First-principles data

| Crystal | Space group | Case | Theory | Remark | Result |
|---|---|---|---|---|---|
| an extra Ru atom in amorphous HfAl2O5 | - | charge +1, Fermi level at mid-gap, mean over cells' lowest sites | DD-PBE0 on r²SCAN geometries | not checked against measurements; a learned potential made the glass; the glass settled further in some cells | solution energy referenced to the isolated Ru atom -2.63 eV |
| an extra Rh atom in amorphous SiO2 | - | charge -1, Fermi level at mid-gap, mean over cells' lowest sites | PBEsol on r²SCAN geometries | not checked against measurements; a learned potential made the glass | dissolution energy relative to bulk Rh 5.11 eV; solution energy referenced to the isolated Rh atom -1.56 eV |
| tantalum mononitride | P-62m | O interstitial (O(i)), energetically preferred site, O with 4 Ta and 6 N neighbors, referenced to O2 gas | RPBE on rescaled r²SCAN geometries | not checked against measurements | heat of solution without zero-point correction -1.66 eV; solution energy E_sol with r²SCAN ZPE -1.58 eV |
| Sb atom dissolved interstitially in amorphous Si3N4 | - | net charge 0, mean of per-cell minimum-energy sites | PBEsol on r²SCAN geometries | not checked against measurements; a learned potential made the glass; the guest binds to a flaw of the glass in some cells | dissolution energy relative to bulk Sb 3.11 eV; solution energy referenced to the isolated Sb atom 0.01 eV |
| amorphous sp²-BN | - | one Xe atom, most stable location in one simulation box, center-to-nearest-atom distance in undisturbed glass: 2.82 Å, shortest contact: Xe···N 3.09 Å | r²SCAN+rVV10 | not checked against measurements; the glass is a bond-switching model | E_sol (vs. free gas, < 0 if bound) 0.36 eV; ZPE correction to E_sol 0.02 eV |
| dititanium nitride | P42/mnm | Pt-on-N substitution (Pt(N)) | optB86b-vdW on r²SCAN geometries | not checked against measurements | Pt impurity formation energy, referenced to bulk Pt and N2 6.66 eV |
| Cu atom dissolved interstitially in amorphous Ti37Al27C36 | - | initially placed in the largest voids and relaxed, averaged over sites | r2SCAN | not checked against measurements; a learned potential made the glass | dissolution energy relative to bulk Cu -0.12 eV |
| added Ir atom in organosilicate glass (SiCOH), methyl-to-silicon ratio 2:3 | - | q = +2 e, Fermi level in mid-gap, arithmetic mean over the global-minimum sites of the cells | DD-PBE0 on r²SCAN geometries | not checked against measurements; the glass is a bond-switching model; this method may prefer other sites | solution energy referenced to the isolated Ir atom 0.62 eV |
| an extra Ru atom in amorphous Si3N4 | - | charge 0, mean over cells' lowest sites | PBEsol on r²SCAN geometries | not checked against measurements; a learned potential made the glass; the guest binds to a flaw of the glass in some cells | dissolution energy relative to bulk Ru 2.54 eV; solution energy referenced to the isolated Ru atom -5.23 eV |
| carbon-bridged OSG (SiCOH) with bridging CH2:O = 1:3 (model Si32C16O48H32) | - | one Ar atom, most stable location in one simulation box, center-to-nearest-atom distance in undisturbed glass: 2.85 Å, shortest contact: Ar···H 2.88 Å | rev-vdW-DF2 on r²SCAN+rVV10 geometries | not checked against measurements; the glass is a bond-switching model | E_sol (vs. free gas, < 0 if bound) -0.20 eV |
| CoSi2 | Fm-3m | Mg on Co's site, rich limits set by the pure elements or spontaneous vacancies, ignoring other compounds | RPBE on r²SCAN geometries | not checked against measurements | solution energy of Mg under Co-rich conditions, relative to bulk Mg 3.51 eV; solution energy of Mg under Si-rich conditions, relative to bulk Mg 2.27 eV |
| WN | Pm-3m | interstitial F, most stable site, F takes a site of N and pushes that atom out, F next to 4 W and 1 N, host N displaced off the lattice sites, F taken from HF with release of H2 | PBEsol on rescaled r²SCAN geometries | not checked against measurements; the lowest interstitial has a host atom off its site, which may take a high barrier to reach; in the undisturbed crystal it would dissolve less, bind to vacancies much more strongly and perhaps move faster | heat of solution without zero-point correction 2.08 eV; solution energy E_sol with r²SCAN ZPE 2.03 eV |
| hydrogenated amorphous silicon (a-Si:H) containing 10% hydrogen (H12Si108 supercell) | - | one Ar atom, most stable location in one simulation box, center-to-nearest-atom distance in undisturbed glass: 2.19 Å, shortest contact: Ar···H 2.48 Å | r²SCAN+rVV10 | not checked against measurements; a learned potential made the glass | E_sol (vs. free gas, < 0 if bound) 0.16 eV; ZPE correction to E_sol 0.02 eV |
| Ca atom dissolved interstitially in amorphous Si4O5N2 | - | net charge 0, mean of per-cell minimum-energy sites | PBEsol on r²SCAN geometries | not checked against measurements; a learned potential made the glass | dissolution energy relative to bulk Ca -2.16 eV; solution energy referenced to the isolated Ca atom -4.27 eV |
| InGaZnO4 with an amorphous structure | - | one H2O molecule, most stable location in one simulation box, center-to-nearest-atom distance in undisturbed glass: 2.09 Å, shortest contact: H···O 1.45 Å | rev-vdW-DF2 on r²SCAN+rVV10 geometries | not checked against measurements; a learned potential made the glass; for the intact gas, which may also react with the glass | E_sol (vs. free gas, < 0 if bound) -0.50 eV |
| Y atom dissolved interstitially in amorphous Ta2N | - | initially placed in the largest voids and relaxed, averaged over sites | RPBE on r²SCAN geometries | not checked against measurements; a learned potential made the glass; the glass settled further at some sites | dissolution energy relative to bulk Y 0.27 eV |
| Y2O3 with an amorphous structure | - | one H2O molecule, most stable location in one simulation box, center-to-nearest-atom distance in undisturbed glass: 2.17 Å, shortest contact: H···O 1.32 Å | r²SCAN on r²SCAN+rVV10 geometries | not checked against measurements; a learned potential made the glass; for the intact gas, which may also react with the glass | E_sol (vs. free gas, < 0 if bound) 0.58 eV |
| tantalum disilicide | P6222 | Ge-on-Ta substitution (Ge(Ta)) | PBEsol on r²SCAN geometries | not checked against measurements | Ge impurity formation energy, referenced to bulk Ge and bulk Ta 4.59 eV |
| Al3Sc | Pm-3m | Nb on Sc's site | PBEsol on r²SCAN geometries | not checked against measurements | Nb impurity formation energy, referenced to bulk Nb and bulk Sc 0.73 eV |
| ruthenium monosilicide | Pm-3m | H interstitial (H(i)), energetically preferred site, H with 2 Ru and 2 Si neighbors, referenced to H2 gas | PBEsol on rescaled r²SCAN geometries | not checked against measurements | heat of solution without zero-point correction 1.63 eV; solution energy E_sol with r²SCAN ZPE 1.72 eV |
| interstitial Bi impurity in hydrogenated silicon carbonitride dielectric (amorphous SiCN:H, [H] = 39 at.%) | - | q = -1 e, Fermi level in mid-gap, arithmetic mean over the global-minimum sites of the cells | DD-PBE0 on r²SCAN geometries | not checked against measurements; the glass is a bond-switching model | solution energy referenced to the isolated Bi atom 0.02 eV |
| titanium mononitride | Fm-3m | Si-on-N substitution (Si(N)), rich limits from the elemental reference phases or the onset of spontaneous vacancy formation, neglecting secondary compound phases | optB86b-vdW on r²SCAN geometries | not checked against measurements | solution energy of Si under Ti-rich conditions, relative to bulk Si 3.85 eV; solution energy of Si under N-rich conditions, relative to bulk Si 6.36 eV |
| interstitial Ca impurity in hydrogenated silicon carbonitride dielectric (amorphous SiCN:H, [H] = 39 at.%) | - | net charge 0, mean of per-cell minimum-energy sites | HSE06 on r²SCAN geometries | not checked against measurements; the glass is a bond-switching model | solution energy referenced to the isolated Ca atom -2.30 eV |
| copper dialuminide | I4/mcm | Pd-on-Al substitution (Pd(Al)), rich limits from the elemental reference phases or the onset of spontaneous vacancy formation, neglecting secondary compound phases | optB86b-vdW on r²SCAN geometries | not checked against measurements | solution energy of Pd under Cu-rich conditions, relative to bulk Pd -0.74 eV; solution energy of Pd under Al-rich conditions, relative to bulk Pd -0.50 eV |
| extra Al atom in porous organosilicate glass (SiCOH) with two methyl groups to three Si | - | q = +2 e, Fermi level in mid-gap, arithmetic mean over the global-minimum sites of the cells | DD-PBE0 on r²SCAN geometries | not checked against measurements; the glass is a bond-switching model | solution energy referenced to the isolated Al atom -1.43 eV |
| titanium aluminide | P4/mmm | V_Al–S complex, S coordinated by 8 Ti and 4 Al, vacancy formation energy included, S from H2S releasing H2, removed Al referenced to elemental Al | RPBE on rescaled r²SCAN geometries | not checked against measurements; run without spin, though r2SCAN would give the crystal moments | heat of solution without zero-point correction 0.76 eV; solution energy E_sol with r²SCAN ZPE 0.65 eV |
| interstitial Na impurity in hydrogenated silicon carbonitride dielectric (amorphous SiCN:H, [H] = 39 at.%) | - | q = +1 e, Fermi level in mid-gap, arithmetic mean over the global-minimum sites of the cells | PBEsol on r²SCAN geometries | not checked against measurements; the glass is a bond-switching model; the glass settled further in some cells | dissolution energy relative to bulk Na -0.32 eV; solution energy referenced to the isolated Na atom -1.48 eV |
| an extra Na atom in amorphous In2O3 | - | charge +1, Fermi level at mid-gap, mean over cells' lowest sites | r²SCAN+rVV10 on r²SCAN geometries | not checked against measurements; a learned potential made the glass | dissolution energy relative to bulk Na -2.58 eV; solution energy referenced to the isolated Na atom -3.71 eV |
| Ga2O3 with an amorphous structure | - | one H2O molecule, most stable location in one simulation box, center-to-nearest-atom distance in undisturbed glass: 2.24 Å, shortest contact: H···O 1.45 Å | r²SCAN+rVV10 | not checked against measurements; a learned potential made the glass; bonds of the glass change; for the intact gas, which may also react with the glass; a lower site may be missing | E_sol (vs. free gas, < 0 if bound) -0.49 eV; ZPE correction to E_sol 0.12 eV |
| extra Mo atom in amorphous SiOₓ with x = 1.5 | - | net charge 0, mean of per-cell minimum-energy sites | DD-PBE0 on r²SCAN geometries | not checked against measurements; the glass is a bond-switching model | solution energy referenced to the isolated Mo atom -1.63 eV |
| In atom dissolved interstitially in amorphous Al3O3N | - | q = +1 e, Fermi level in mid-gap, arithmetic mean over the global-minimum sites of the cells | r2SCAN | not checked against measurements; a learned potential made the glass | dissolution energy relative to bulk In 1.77 eV; solution energy referenced to the isolated In atom -0.63 eV |
| titanium disilicide | Cmcm | V_Si–H complex, symmetry-distinct Si site of lowest energy, 3 H–Ti and 3 H–Si contacts, vacancy creation included, H2 gas and elemental Si as reservoirs | r2SCAN | not checked against measurements | heat of solution without zero-point correction 0.81 eV; ZPE-corrected solution energy 0.81 eV |